BeNi₄Si [No. 99], (112) facet
functional: r2SCAN
surface energy per unit area: 2.21 J/m²